Q: What does HSE06+D3 give for AsOF (P-1) (at 2 GPa)?
A: The volume is 14.4 A^3/atom.